Relaxed structures from a DFT study of these cases:
- Mo(CO)6 adsorbed on a full inhibitor layer of (dimethylamino)dimethyl(octyl)silane (bound by SiMe2(nOct)(NMe2) + H* → SiC10H23* + C2H7N; 2.8 per nm²) on amorphous SiO2 with 4.1 OH per nm²
- the reaction Mo(CO)6 → Mo(CO)5* + CO at a full inhibitor layer of (dimethylamino)dimethyl(octyl)silane (bound by SiMe2(nOct)(NMe2) + H* → SiC10H23* + C2H7N; 2.8 per nm²) on amorphous SiO2 with 4.1 OH per nm²
- Mo(CO)6 adsorbed on a full inhibitor layer of (dimethylamino)dimethyl(octyl)silane (bound by SiMe2(nOct)(NMe2) + H* → SiC10H23* + C2H7N; 2.8 per nm²), less one molecule per cell, on amorphous SiO2 with 4.1 OH per nm²
- the reaction Mo(CO)6 → Mo(CO)5* + CO at a full inhibitor layer of (dimethylamino)dimethyl(octyl)silane (bound by SiMe2(nOct)(NMe2) + H* → SiC10H23* + C2H7N; 2.8 per nm²), less one molecule per cell, on amorphous SiO2 with 4.1 OH per nm²

They can include metastable forms and reference structures, such as a clean host or a free molecule. Learned potentials proposed many of the starting structures, and made any amorphous part.

A slab (C46H100MoO66Si33), relaxed in r2SCAN+rVV10 with the first 34 atoms held:
246
Lattice="12.0481 0 0 -0.1842 12.0409 0 0 0 35" pbc="T T F"
H 6.495 8.504 6
H 1.397 2.37 6.221
H 5.891 4.253 6.189
H 11.44 11.547 6.236
O 0.269 11.591 6.618
O 0.771 2.226 6.933
O 8.161 3.645 7.092
H 10.633 4.226 7.212
Si 6.606 3.958 7.436
Si 6.571 8.685 7.449
Si 0.771 0.764 7.654
O 7.192 10.182 7.743
H 2.94 4.14 7.884
Si 9.444 3.98 8.027
O 5.941 2.668 8.148
O 7.549 7.546 8.092
O 5.076 8.57 8.086
O 2.237 0.405 8.21
O 6.488 5.182 8.481
O 9.145 0.083 8.704
O 11.695 0.874 8.784
O 9.067 5.368 8.81
O 3.884 10.753 8.875
O 9.703 2.679 8.951
Si 7.654 6.183 8.968
Si 7.948 10.878 9.001
Si 3.326 0.06 9.346
Si 10.2 1.178 9.301
Si 4.285 9.267 9.312
O 8.806 9.659 9.647
O 2.968 8.441 9.835
O 6.863 11.426 10.101
O 5.329 9.28 10.562
O 2.308 11.819 10.685
Si 3.013 4.292 9.329
O 3.038 5.89 9.441
O 4.476 1.16 9.662
Si 5.367 2.514 9.671
O 4.376 3.737 9.993
O 1.795 3.608 10.157
O 7.306 6.434 10.533
Si 2.864 7.013 10.556
O 6.527 2.637 10.819
O 10.313 1.078 10.909
O 1.414 6.776 11.239
Si 9.202 9.459 11.208
O 10.704 9.954 11.452
O 11.72 3.234 11.558
O 4.142 7.021 11.569
Si 1.285 3.307 11.669
O 8.989 7.952 11.727
Si 7.102 11.46 11.709
O 9.039 3.149 11.818
Si 4.952 8.404 11.906
Si 10.448 2.324 11.951
Si 7.589 2.44 12.032
Si 7.638 7.087 11.971
Si 1.985 0.29 12.126
O 7.88 0.855 12.104
O 8.206 10.367 12.086
O 1.961 1.923 12.216
O 0.296 11.819 12.301
O 6.393 8.009 12.51
O 1.66 4.573 12.643
Si 1.145 6.123 12.699
O 5.848 11.201 12.702
O 3.927 9.241 12.833
Si 11.423 10.585 12.75
O 7.888 6.023 13.152
O 11.661 6.21 13.225
O 0.282 9.368 13.311
O 2.694 11.604 13.272
O 10.737 1.793 13.444
O 7.115 2.808 13.551
O 1.938 7.151 13.694
O 10.347 11.212 13.797
Si 3.323 10.262 13.934
Si 1.146 8.445 14.325
Si 5.933 11.218 14.35
Si 10.28 0.637 14.485
Si 8.253 6.281 14.725
O 6.19 0.704 14.833
O 8.741 0.992 14.835
Si 7.353 1.817 14.833
Si 11.213 6.538 14.777
O 9.688 7.036 14.779
H 7.191 9.405 14.845
O 2.28 9.449 14.888
O 7.165 10.367 14.939
O 4.518 10.688 14.912
O 0.088 7.778 15.349
H 4.35 6.162 15.397
O 7.17 7.284 15.41
O 8.46 4.908 15.524
H 0.915 2.6 15.611
H 2.183 3.838 15.611
O 11.454 5.238 15.66
O 11.13 0.687 15.848
H 7.8 4.242 15.77
H 10.574 9.639 15.783
H 5.357 4.823 15.948
O 7.178 2.66 16.209
C 1.43 3.339 16.229
C 4.92 5.778 16.25
H 4.564 8.919 16.528
H 1.422 11.003 16.542
Si 6.194 7.044 16.75
C 10.309 10.064 16.747
H 9.222 10.196 16.757
H 4.278 1.934 16.933
Si 0.214 4.559 16.926
H 1.956 2.802 17.022
H 4.207 5.581 17.055
H 1.745 6.445 17.119
Si 11.164 11.671 17.123
H 7.55 11.937 17.137
C 5.365 8.634 17.209
H 6.076 9.461 17.26
H 1.537 0.5 17.368
H 10.468 2.959 17.428
C 0.953 11.518 17.386
H 10.564 9.322 17.509
H 5.843 11.707 17.509
Si 6.615 2.066 17.689
C 6.923 0.224 17.79
C 4.792 2.406 17.775
H 4.567 3.473 17.756
H 7.958 5.742 17.832
C 1.112 5.918 17.846
C 10.985 3.738 17.993
H 8.568 8.257 18.001
C 7.277 6.524 18.186
H 0.398 6.669 18.21
H 4.931 8.515 18.206
H 3.4 10.338 18.22
H 10.238 4.458 18.335
H 9.57 0.707 18.47
H 2.609 4.575 18.636
C 10.566 0.311 18.673
H 4.373 1.992 18.695
H 1.059 9.793 18.705
C 1.365 10.848 18.701
H 3.397 7.007 18.777
C 8.104 7.665 18.798
H 3.172 11.985 18.752
H 7.002 11.975 18.811
H 11.433 3.277 18.876
H 7.627 3.975 18.939
C 1.984 5.405 18.99
H 6.655 6.06 18.963
C 2.865 10.953 18.952
H 11.155 1.1 19.143
H 8.541 2.501 19.131
C 7.521 2.899 19.089
H 9.881 6.52 19.163
H 7.445 8.356 19.339
H 10.265 11.539 19.395
H 0.833 11.318 19.54
C 2.896 6.468 19.59
C 9.197 7.159 19.735
H 10.446 8.918 19.667
O 1.941 1.932 19.819
H 1.356 4.98 19.785
H 4.555 5.165 19.945
H 5.367 10.126 19.954
H 2.293 7.218 20.117
H 5.041 11.825 20.197
H 6.408 1.596 20.44
C 6.805 2.62 20.42
H 5.307 7.535 20.442
C 10.007 8.254 20.422
C 3.304 10.588 20.366
H 5.928 3.273 20.509
C 3.939 5.87 20.522
H 8.749 6.506 20.496
H 3.053 9.543 20.59
C 4.795 10.825 20.577
H 11.769 7.05 20.695
C 1.446 1.971 20.848
H 9.344 8.885 21.029
H 2.735 11.195 21.084
C 4.846 6.886 21.199
H 0.328 9.426 21.241
H 3.44 5.268 21.291
C 11.115 7.689 21.305
H 6.529 5.563 21.385
O 10.716 4.416 21.488
H 8.528 2.082 21.574
C 7.696 2.797 21.641
H 8.151 3.794 21.62
H 7.281 10.123 21.572
H 7.076 11.852 21.712
H 4.244 7.545 21.837
C 11.386 3.601 21.923
C 5.935 6.223 22.031
H 7.311 7.87 21.982
C -0.087 8.749 21.998
C 5.267 10.723 22.02
O 10.2 11.949 22.027
H 10.661 7.029 22.051
C 11.175 0.707 22.229
H 1.7 7.563 22.19
C 6.776 10.897 22.16
H 4.973 9.755 22.442
H 11.317 9.363 22.64
H 4.755 11.483 22.626
Mo 0.545 2.124 22.689
C 6.862 7.207 22.729
H 5.467 5.573 22.781
C 1.054 8.171 22.835
H 6.383 1.66 22.912
H 8.578 5.89 22.887
C 6.953 2.597 22.953
H 6.21 3.396 23.071
H 1.68 8.99 23.203
C 1.953 3.505 23.265
H 6.268 7.849 23.389
C 1.717 0.617 23.452
C 7.958 6.52 23.532
O 2.734 4.257 23.622
C 7.252 10.842 23.605
H 0.039 6.439 23.684
H 8.336 10.946 23.677
O 2.169 11.817 23.888
H 8.615 7.242 24.021
C 0.586 7.325 24.014
H 8.548 1.713 24.09
H 6.976 9.894 24.073
C 7.866 2.571 24.171
H 8.499 3.467 24.176
H 6.799 11.642 24.197
H 7.531 5.876 24.306
C 11.716 2.377 24.529
H 1.43 6.984 24.616
H -0.079 7.898 24.666
H 6.425 1.618 25.451
C 7.098 2.484 25.484
O 11.246 2.537 25.556
H 6.449 3.364 25.579
H 8.643 1.505 26.607
C 7.991 2.379 26.712
H 8.657 3.247 26.751
H 6.547 1.401 28
C 7.199 2.277 28.008
H 6.566 3.156 28.15
H 7.854 2.196 28.876

A slab (C46H100MoO66Si33), relaxed in r2SCAN+rVV10 with the first 34 atoms held:
246
Lattice="12.0481 0 0 -0.1842 12.0409 0 0 0 35" pbc="T T F"
H 6.495 8.504 6
H 1.397 2.37 6.221
H 5.891 4.253 6.189
H 11.44 11.547 6.236
O 0.269 11.591 6.618
O 0.771 2.226 6.933
O 8.161 3.645 7.092
H 10.633 4.226 7.212
Si 6.606 3.958 7.436
Si 6.571 8.685 7.449
Si 0.771 0.764 7.654
O 7.192 10.182 7.743
H 2.94 4.14 7.884
Si 9.444 3.98 8.027
O 5.941 2.668 8.148
O 7.549 7.546 8.092
O 5.076 8.57 8.086
O 2.237 0.405 8.21
O 6.488 5.182 8.481
O 9.145 0.083 8.704
O 11.695 0.874 8.784
O 9.067 5.368 8.81
O 3.884 10.753 8.875
O 9.703 2.679 8.951
Si 7.654 6.183 8.968
Si 7.948 10.878 9.001
Si 3.326 0.06 9.346
Si 10.2 1.178 9.301
Si 4.285 9.267 9.312
O 8.806 9.659 9.647
O 2.968 8.441 9.835
O 6.863 11.426 10.101
O 5.329 9.28 10.562
O 2.308 11.819 10.685
Si 3.011 4.295 9.33
O 3.027 5.892 9.452
O 4.475 1.161 9.662
Si 5.367 2.515 9.674
O 4.376 3.74 9.991
O 1.793 3.61 10.156
O 7.309 6.434 10.532
Si 2.858 7.017 10.566
O 6.518 2.635 10.834
O 10.312 1.078 10.907
Si 9.207 9.46 11.206
O 1.413 6.787 11.262
O 10.71 9.956 11.439
O 11.716 3.241 11.552
O 4.139 7.025 11.576
Si 1.281 3.313 11.668
O 8.995 7.953 11.724
Si 7.106 11.458 11.71
O 9.036 3.15 11.809
Si 10.445 2.328 11.942
Si 4.955 8.405 11.909
Si 7.59 2.438 12.042
Si 7.646 7.085 11.969
Si 1.985 0.297 12.123
O 7.881 0.853 12.111
O 8.213 10.368 12.085
O 1.959 1.929 12.213
O 0.296 11.825 12.3
O 6.397 8.001 12.508
O 1.657 4.575 12.646
Si 1.145 6.125 12.722
Si 11.43 10.581 12.739
O 5.856 11.191 12.705
O 3.934 9.244 12.841
O 7.915 6.015 13.142
O 11.665 6.205 13.263
O 0.302 9.364 13.277
O 2.702 11.618 13.265
O 10.731 1.789 13.43
O 7.147 2.801 13.573
O 1.938 7.153 13.72
O 10.352 11.194 13.791
Si 3.328 10.277 13.931
Si 1.15 8.462 14.323
Si 5.942 11.207 14.353
Si 10.306 0.626 14.472
Si 8.254 6.279 14.719
O 6.221 0.692 14.832
Si 11.222 6.563 14.811
O 9.688 7.034 14.807
O 8.775 0.979 14.867
Si 7.384 1.802 14.852
H 7.173 9.374 14.867
O 2.277 9.473 14.883
O 4.517 10.705 14.913
H 4.399 6.02 14.992
O 7.158 10.338 14.95
O 7.139 7.275 15.362
O 0.074 7.834 15.353
O 8.454 4.916 15.539
H 5.37 4.699 15.648
O 11.521 5.297 15.728
O 11.212 0.681 15.795
H 7.792 4.251 15.779
C 4.874 5.639 15.902
H 10.584 9.606 16.027
H 1.987 3.634 16.102
H 0.613 2.529 16.224
O 7.19 2.631 16.237
H 4.285 8.706 16.315
H 4.074 5.411 16.611
Si 6.031 6.938 16.574
H 1.367 10.894 16.639
H 9.151 10.364 16.711
H 4.23 2.054 16.758
C 1.172 3.304 16.753
C 10.216 10.176 16.879
C 5.063 8.45 17.032
Si 11.162 11.753 17.147
Si 0.074 4.744 17.163
H 5.691 9.331 17.178
H 7.464 11.897 17.185
H 1.969 6.258 17.332
H 1.595 0.426 17.401
C 0.93 11.481 17.454
H 5.74 11.672 17.469
H 1.622 2.854 17.641
Si 6.524 2.036 17.675
C 4.706 2.422 17.67
H 4.51 3.494 17.748
H 10.055 3.523 17.692
H 8.894 7.388 17.74
C 6.804 0.19 17.793
H 10.305 9.539 17.762
H 7.463 5.457 17.933
C 1.106 6.072 17.986
H 0.571 7.027 18.037
H 4.57 8.231 17.986
C 6.995 6.431 18.091
C 10.653 4.281 18.204
H 9.612 1.017 18.296
H 3.27 10.176 18.344
H 10.014 5.156 18.352
H 7.7 8.472 18.406
H 4.217 1.935 18.518
C 8.082 7.444 18.476
C 10.594 0.634 18.58
H 0.89 9.802 18.834
C 1.272 10.831 18.799
H 3.153 11.844 18.849
H 6.833 11.948 18.828
H 11.206 1.481 18.898
H 6.285 6.309 18.92
H 7.521 3.899 19.02
C 7.362 2.827 19.144
H 3.69 6.015 19.121
C 2.774 10.837 19.064
H 10.929 3.897 19.189
H 8.36 2.389 19.258
H 1.762 4.57 19.425
C 1.594 5.654 19.381
H 10.674 7.773 19.418
H 10.268 12.006 19.431
H 0.765 11.365 19.615
H 2.795 7.424 19.654
C 2.89 6.34 19.8
C 8.65 7.232 19.877
H 9.68 9.124 19.936
H 8.889 6.171 20.023
O 1.917 1.864 20.141
H 0.809 5.863 20.12
C 9.898 8.067 20.139
H 5.199 9.823 20.064
H 5.018 11.548 20.276
C 6.552 2.574 20.422
H 5.655 3.207 20.421
H 6.183 1.539 20.451
C 3.186 10.47 20.484
H 7.877 7.47 20.619
H 2.843 9.458 20.739
C 4.694 10.58 20.678
H 5.425 5.853 20.997
H 0.452 8.203 20.968
C 1.339 1.83 21.126
C 3.299 6.052 21.238
H 4.888 7.51 21.19
H 2.68 11.144 21.189
H 3.204 4.975 21.435
H 11.712 9.684 21.468
C 4.725 6.487 21.557
C 10.454 7.935 21.551
H 8.225 2.162 21.697
C 7.352 2.829 21.691
H 7.752 3.85 21.67
C 11.809 8.618 21.713
H 7.179 9.831 21.693
H 10.556 6.873 21.805
H 6.988 11.568 21.775
O 10.568 4.257 21.93
H 2.599 6.548 21.922
O 9.978 11.8 21.956
C 5.169 10.475 22.12
C 10.976 0.494 22.275
C 11.219 3.387 22.281
H 9.729 8.353 22.26
C 6.68 10.631 22.256
H 4.859 9.513 22.552
H 4.671 11.247 22.722
H 7.159 5.98 22.793
H 6.101 1.614 22.95
Mo 0.347 1.83 22.928
H 6.802 7.689 22.904
C 6.545 2.618 22.962
H 5.703 3.323 22.978
C 5.071 6.422 23.038
C 0.38 8.474 23.101
H 1.384 8.911 23.089
C 6.539 6.712 23.325
H 0.513 7.409 23.327
H 4.814 5.431 23.431
C 1.543 0.297 23.602
H 4.442 7.134 23.589
C 1.721 3.171 23.661
C 7.152 10.622 23.703
H 8.239 10.699 23.774
H 11.405 10.176 23.976
O 2.039 11.511 23.996
O 2.481 3.907 24.089
H 8.172 2.038 24.24
C 7.369 2.788 24.23
H 7.866 3.767 24.212
C 11.608 9.127 24.209
H 6.851 9.701 24.209
H 10.645 8.632 24.345
H 6.719 11.458 24.259
C 11.439 1.872 24.745
C 6.87 6.685 24.81
H 7.928 6.886 24.992
H 6.636 5.71 25.245
H 0.087 9.096 25.164
H 6.29 7.434 25.355
H 6.045 1.689 25.524
C 6.547 2.665 25.505
H 5.744 3.415 25.489
O 10.916 1.906 25.759
H 7.893 3.798 26.736
H 8.156 2.07 26.796
C 7.373 2.834 26.773
C 6.534 2.751 28.041
H 6.023 1.788 28.11
H 5.769 3.531 28.056
H 7.146 2.868 28.936

A slab (C46H100MoO66Si33), relaxed in r2SCAN+rVV10 with the first 34 atoms held:
246
Lattice="12.0481 0 0 -0.1842 12.0409 0 0 0 35" pbc="T T F"
H 6.495 8.504 6
H 1.397 2.37 6.221
H 5.891 4.253 6.189
H 11.44 11.547 6.236
O 0.269 11.591 6.618
O 0.771 2.226 6.933
O 8.161 3.645 7.092
H 10.633 4.226 7.212
Si 6.606 3.958 7.436
Si 6.571 8.685 7.449
Si 0.771 0.764 7.654
O 7.192 10.182 7.743
H 2.94 4.14 7.884
Si 9.444 3.98 8.027
O 5.941 2.668 8.148
O 7.549 7.546 8.092
O 5.076 8.57 8.086
O 2.237 0.405 8.21
O 6.488 5.182 8.481
O 9.145 0.083 8.704
O 11.695 0.874 8.784
O 9.067 5.368 8.81
O 3.884 10.753 8.875
O 9.703 2.679 8.951
Si 7.654 6.183 8.968
Si 7.948 10.878 9.001
Si 3.326 0.06 9.346
Si 10.2 1.178 9.301
Si 4.285 9.267 9.312
O 8.806 9.659 9.647
O 2.968 8.441 9.835
O 6.863 11.426 10.101
O 5.329 9.28 10.562
O 2.308 11.819 10.685
Si 3.012 4.293 9.329
O 3.036 5.891 9.441
O 4.476 1.16 9.663
Si 5.367 2.514 9.671
O 4.376 3.737 9.994
O 1.793 3.608 10.155
O 7.308 6.433 10.535
Si 2.864 7.013 10.556
O 6.528 2.637 10.817
O 10.313 1.077 10.909
O 1.415 6.779 11.241
Si 9.203 9.459 11.208
O 10.705 9.956 11.451
O 11.72 3.233 11.558
O 4.143 7.021 11.569
Si 1.286 3.308 11.669
O 8.99 7.952 11.727
Si 7.102 11.46 11.709
O 9.04 3.149 11.817
Si 4.951 8.405 11.907
Si 10.448 2.323 11.951
Si 7.59 2.44 12.03
Si 7.638 7.088 11.973
Si 1.986 0.292 12.126
O 7.879 0.855 12.104
O 8.207 10.368 12.086
O 1.963 1.924 12.216
O 0.297 11.821 12.303
O 6.392 8.01 12.511
O 1.66 4.574 12.643
Si 1.146 6.124 12.702
O 5.849 11.199 12.702
O 3.924 9.241 12.832
Si 11.424 10.585 12.751
O 7.886 6.028 13.16
O 11.662 6.211 13.227
O 0.286 9.366 13.307
O 2.697 11.607 13.272
O 10.736 1.791 13.444
O 7.116 2.809 13.548
O 1.941 7.152 13.696
O 10.349 11.209 13.801
Si 3.324 10.264 13.934
Si 1.148 8.446 14.325
Si 5.934 11.216 14.35
Si 10.281 0.636 14.486
Si 8.252 6.29 14.733
O 6.19 0.704 14.831
O 8.741 0.992 14.836
Si 7.352 1.817 14.83
Si 11.215 6.541 14.78
O 9.691 7.038 14.783
H 7.188 9.403 14.858
O 2.281 9.451 14.888
O 7.167 10.367 14.942
O 4.52 10.686 14.911
O 0.087 7.786 15.349
H 4.361 6.17 15.424
O 7.176 7.302 15.419
O 8.45 4.921 15.541
H 0.894 2.59 15.679
H 2.175 3.815 15.66
O 11.463 5.242 15.662
O 11.131 0.689 15.849
H 7.794 4.246 15.773
H 10.575 9.633 15.82
H 5.371 4.837 15.987
O 7.173 2.663 16.204
C 1.415 3.336 16.285
C 4.932 5.795 16.28
H 4.587 8.951 16.531
H 1.404 10.964 16.568
Si 6.206 7.067 16.766
C 10.292 10.078 16.771
H 9.206 10.216 16.756
H 4.27 1.916 16.924
Si 0.208 4.583 16.95
H 1.931 2.809 17.091
H 4.222 5.606 17.089
H 1.747 6.47 17.123
Si 11.158 11.683 17.134
H 7.554 11.947 17.15
C 5.374 8.656 17.223
H 6.088 9.479 17.296
H 1.545 0.486 17.352
C 0.945 11.511 17.398
H 10.446 3.006 17.476
H 5.845 11.713 17.509
H 10.528 9.348 17.551
Si 6.605 2.074 17.684
H 4.546 3.468 17.727
C 6.921 0.234 17.796
C 4.779 2.403 17.761
H 7.994 5.796 17.854
C 1.116 5.947 17.854
C 10.957 3.801 18.023
H 8.545 8.324 18.058
C 7.292 6.559 18.208
H 0.406 6.7 18.222
H 4.922 8.527 18.211
H 3.376 10.33 18.248
H 10.207 4.539 18.32
H 9.568 0.736 18.475
H 2.623 4.61 18.63
C 10.57 0.353 18.675
H 4.36 1.999 18.686
C 1.349 10.871 18.731
H 3.386 7.054 18.81
C 8.084 7.713 18.842
H 1.028 9.82 18.764
H 3.169 11.987 18.759
H 6.992 11.99 18.82
H 11.382 3.371 18.933
H 7.597 3.999 18.919
C 1.991 5.43 18.995
H 6.672 6.074 18.973
C 2.852 10.961 18.974
H 11.16 1.159 19.115
H 8.529 2.537 19.117
C 7.504 2.923 19.078
H 9.877 6.598 19.226
H 7.4 8.383 19.381
H 10.284 11.6 19.421
C 2.894 6.492 19.613
H 0.828 11.372 19.557
H 10.38 9.014 19.734
O 1.942 1.985 19.835
H 1.366 4.989 19.783
C 9.175 7.225 19.791
H 4.572 5.204 19.934
H 5.35 10.134 19.959
H 2.284 7.223 20.158
H 5.038 11.835 20.206
H 6.398 1.621 20.435
C 6.798 2.644 20.414
C 3.294 10.609 20.39
H 5.925 3.3 20.511
C 3.945 5.883 20.528
H 8.731 6.563 20.547
H 5.299 7.562 20.498
C 9.958 8.334 20.486
H 3.036 9.569 20.627
C 4.788 10.837 20.588
H 11.749 7.171 20.75
C 1.456 2.035 20.868
H 9.279 8.945 21.096
H 2.735 11.23 21.104
C 4.835 6.894 21.237
H 3.453 5.253 21.279
H 0.242 9.566 21.311
H 6.533 5.587 21.417
C 11.079 7.791 21.365
H 8.531 2.1 21.552
C 7.7 2.814 21.629
H 8.155 3.812 21.611
O 10.741 4.497 21.562
H 7.283 10.133 21.554
H 7.079 11.862 21.701
H 4.219 7.534 21.881
C 11.413 3.672 21.975
C 5.274 10.731 22.026
O 10.214 12.03 22.035
C 5.921 6.224 22.069
H 10.643 7.117 22.108
H 7.273 7.893 22.082
C 11.901 8.868 22.064
C 11.198 0.774 22.25
H 1.675 7.734 22.224
C 6.784 10.906 22.151
H 4.985 9.761 22.448
H 4.768 11.489 22.639
Mo 0.572 2.185 22.717
H 11.243 9.456 22.718
H 5.449 5.55 22.795
C 6.824 7.202 22.806
H 6.399 1.665 22.9
C 6.963 2.607 22.944
C 1.017 8.313 22.884
H 8.556 5.905 22.95
H 6.216 3.4 23.066
C 1.974 3.571 23.289
H 1.622 9.145 23.259
C 1.772 0.693 23.465
H 6.212 7.817 23.474
O 2.751 4.328 23.648
C 7.92 6.509 23.604
C 7.275 10.847 23.591
H 0.061 6.54 23.717
H 8.358 10.963 23.652
O 2.252 11.914 23.9
H 8.561 1.726 24.08
H 8.561 7.228 24.119
C 0.584 7.438 24.055
H 7.013 9.894 24.056
C 7.876 2.581 24.162
H 8.506 3.481 24.169
H 6.818 11.64 24.19
H 7.492 5.84 24.356
C 11.748 2.4 24.562
H 1.444 7.114 24.645
H -0.093 7.982 24.72
H 6.436 1.621 25.438
C 7.106 2.49 25.472
O 11.279 2.534 25.593
H 6.453 3.368 25.566
H 8.648 1.513 26.604
C 7.996 2.389 26.704
H 8.664 3.257 26.739
H 6.551 1.415 27.994
C 7.202 2.294 27.999
H 6.566 3.173 28.133
H 7.856 2.22 28.87

A slab (C40H100O60Si33), relaxed in r2SCAN+rVV10 with the first 34 atoms held:
233
Lattice="12.0481 0 0 -0.1842 12.0409 0 0 0 37.5" pbc="T T F"
H 6.495 8.504 6
H 1.397 2.37 6.221
H 5.891 4.253 6.189
H 11.44 11.547 6.236
O 0.269 11.591 6.618
O 0.771 2.226 6.933
O 8.161 3.645 7.092
H 10.633 4.226 7.212
Si 6.606 3.958 7.436
Si 6.571 8.685 7.449
Si 0.771 0.764 7.654
O 7.192 10.182 7.744
H 2.94 4.14 7.884
Si 9.444 3.98 8.027
O 5.941 2.668 8.148
O 7.549 7.546 8.092
O 5.076 8.57 8.086
O 2.237 0.405 8.21
O 6.488 5.182 8.481
O 9.145 0.083 8.704
O 11.695 0.874 8.784
O 9.067 5.368 8.81
O 3.884 10.753 8.875
O 9.703 2.679 8.951
Si 7.654 6.183 8.968
Si 7.948 10.878 9.001
Si 3.326 0.06 9.347
Si 10.2 1.178 9.301
Si 4.285 9.267 9.312
O 8.806 9.659 9.647
O 2.968 8.441 9.835
O 6.863 11.426 10.101
O 5.329 9.28 10.562
O 2.308 11.819 10.685
Si 3.012 4.292 9.329
O 3.042 5.889 9.439
O 4.477 1.159 9.663
Si 5.367 2.513 9.671
O 4.374 3.734 9.994
O 1.792 3.612 10.159
O 7.305 6.436 10.531
Si 2.866 7.012 10.554
O 6.53 2.639 10.815
O 10.312 1.074 10.909
O 1.416 6.777 11.234
Si 9.202 9.46 11.209
O 10.703 9.957 11.451
O 11.72 3.224 11.568
O 4.143 7.021 11.569
Si 1.284 3.307 11.672
O 8.99 7.953 11.726
Si 7.1 11.46 11.709
O 9.044 3.143 11.827
Si 4.953 8.403 11.906
Si 10.449 2.312 11.961
Si 7.59 2.44 12.032
Si 7.64 7.086 11.969
Si 1.984 0.291 12.125
O 7.876 0.855 12.104
O 8.205 10.367 12.087
O 1.966 1.924 12.218
O 0.293 11.825 12.301
O 6.395 8.006 12.511
O 1.651 4.576 12.645
Si 1.138 6.128 12.694
Si 11.424 10.586 12.749
O 5.846 11.202 12.7
O 3.929 9.238 12.835
O 7.896 6.016 13.143
O 11.652 6.231 13.207
O 0.29 9.37 13.302
O 2.691 11.603 13.27
O 10.738 1.777 13.456
O 7.11 2.811 13.547
O 1.934 7.15 13.693
O 10.349 11.201 13.803
Si 3.322 10.262 13.933
Si 1.145 8.446 14.322
Si 5.927 11.225 14.348
Si 10.271 0.623 14.496
Si 8.252 6.27 14.719
O 6.178 0.712 14.828
O 8.729 0.986 14.826
Si 7.346 1.819 14.828
Si 11.21 6.545 14.765
O 9.682 7.036 14.783
H 7.188 9.414 14.84
O 2.281 9.447 14.887
O 7.16 10.375 14.942
O 4.514 10.693 14.911
H 4.297 6.189 15.143
O 0.081 7.786 15.343
O 7.148 7.255 15.395
H 0.952 2.613 15.497
H 2.22 3.85 15.547
O 8.476 4.897 15.511
O 11.477 5.237 15.626
H 5.242 4.815 15.722
H 7.818 4.226 15.754
H 10.513 9.612 15.798
O 11.093 0.657 15.878
C 4.803 5.771 16.019
C 1.463 3.332 16.142
O 7.182 2.669 16.2
H 4.47 8.892 16.472
H 1.417 11.025 16.514
Si 6.07 6.984 16.649
H 4.035 5.564 16.77
C 10.287 10.027 16.777
H 9.202 10.16 16.835
H 1.982 2.767 16.921
Si 0.236 4.523 16.874
H 4.3 2.128 17.076
C 5.27 8.58 17.142
Si 11.151 11.633 17.145
H 7.522 11.94 17.101
H 1.739 6.428 17.154
H 5.994 9.396 17.205
H 1.499 0.504 17.368
H 10.607 2.793 17.362
C 0.948 11.509 17.377
H 10.57 9.278 17.521
H 5.809 11.753 17.474
Si 6.68 2.091 17.708
C 6.906 0.237 17.764
H 7.659 5.516 17.763
C 4.89 2.552 17.893
H 4.755 3.635 17.883
C 10.99 3.669 17.89
C 1.116 5.854 17.853
H 8.549 7.916 17.914
H 10.151 4.349 18.049
C 7.055 6.359 18.109
H 4.836 8.451 18.139
H 3.466 10.515 18.124
H 0.387 6.572 18.252
H 9.542 0.539 18.567
H 2.635 4.5 18.584
H 1.169 9.759 18.643
C 10.58 0.242 18.722
C 7.989 7.416 18.714
C 1.409 10.83 18.673
H 3.317 0.044 18.819
H 4.485 2.173 18.836
H 6.98 11.958 18.776
H 11.357 3.349 18.868
H 7.862 3.924 18.915
H 6.38 5.963 18.88
H 3.438 6.877 18.853
C 2.902 11.017 18.919
H 8.709 2.406 19.026
C 1.992 5.298 18.977
C 7.711 2.853 19.058
H 11.119 1.086 19.154
H 9.575 6.057 19.205
H 7.4 8.203 19.204
H 10.441 8.401 19.512
H 0.858 11.242 19.528
H 10.39 11.474 19.46
C 2.881 6.347 19.635
H 1.367 4.823 19.743
C 8.984 6.83 19.711
H 5.447 10.17 19.756
H 4.478 5 20.107
H 2.257 7.105 20.125
H 5.093 11.839 20.128
C 9.933 7.855 20.318
C 3.397 10.546 20.283
C 7.082 2.603 20.436
H 3.188 9.477 20.418
H 6.655 1.593 20.493
H 8.439 6.314 20.513
H 5.25 7.389 20.536
C 4.89 10.811 20.451
H 6.235 3.284 20.582
C 3.861 5.743 20.629
H 11.538 6.467 20.679
H 9.36 8.607 20.876
H 0.43 8.743 20.972
H 2.839 11.07 21.071
C 10.978 7.232 21.235
C 4.771 6.762 21.301
H 7.421 10.033 21.256
H 3.312 5.185 21.398
H 7.23 11.761 21.432
H 8.877 2.029 21.459
H 8.549 3.75 21.514
H 6.446 5.439 21.531
C 8.071 2.764 21.582
C -0.089 8.251 21.804
H 4.166 7.442 21.914
C 5.448 10.631 21.856
C 6.965 10.801 21.892
H 10.468 6.706 22.048
H 7.217 7.761 22.097
C 5.845 6.11 22.16
H 5.184 9.64 22.243
H 1.466 6.834 22.262
H 11.4 9.041 22.323
H 4.983 11.36 22.531
C 0.94 7.655 22.764
H 5.371 5.469 22.914
C 6.769 7.102 22.851
H 6.868 1.651 22.974
C 7.428 2.595 22.951
H 8.468 5.77 23.017
H 1.698 8.413 22.988
H 6.688 3.389 23.102
C 7.56 10.733 23.291
H 8.646 10.851 23.27
H 6.175 7.75 23.505
C 7.866 6.422 23.657
H 7.337 9.778 23.771
H 11.674 6.337 23.899
H 7.154 11.524 23.928
H 9.134 1.781 23.977
H 9.028 3.53 24.044
C 8.429 2.613 24.098
C 0.335 7.149 24.069
H 8.54 7.146 24.12
H 7.444 5.799 24.45
H 11.85 7.952 24.587
H 1.107 6.774 24.744
H 7.176 1.604 25.528
C 7.772 2.524 25.469
H 7.06 3.351 25.582
H 9.476 1.728 26.506
C 8.767 2.556 26.621
H 9.359 3.475 26.556
C 8.095 2.472 27.985
H 7.522 1.547 28.082
H 7.402 3.304 28.13
H 8.824 2.5 28.797
